Calculated properties

[r2SCAN meta-GGA] (1 0 0)-oriented orthorhombic Ag2HgI2S surface (Cmc2_1, No. 36), 13.6 Å thin film: ionization energy = 6.2 eV
[DFT (PBEsol)] rhombohedral Pd4Sc2YZn (R-3m, No. 166): bulk modulus = 102 GPa
[r2SCAN meta-GGA] triclinic C2N4Nb5Ti (P1, No. 1), B_C center (next to 6 Nb), 1/8 substitution: density of states within about 0.4 eV of the Fermi level = 0.376 states/eV per atom
[MS0] (10-10)-oriented trigonal Al4CuNi surface (P-3m1, No. 164), 7.3 Å thin film (remark: doubtful: it includes the strain energy of another functional's geometry): surface energy = 1.1 J/m²
[DFT-LDA] tetragonal CuPdZn2 (P4/mmm, No. 123): density of states within about 0.4 eV of the Fermi level = 0.327 states/eV per atom
[r2SCAN meta-GGA] orthorhombic Au5Cu6Zn (Immm, No. 71): formation energy = -0.1 eV per atom
[SevenNet-0+D3(BJ) (machine-learned potential)] Ti3Ni2Pt2Bi4 (C2): formation energy = -0.4 eV per atom
[PET-OMat-S (machine-learned potential)] AsSnTe3, Al_As center in a sheet, 1/7 substitution: substitution energy = -0.9 eV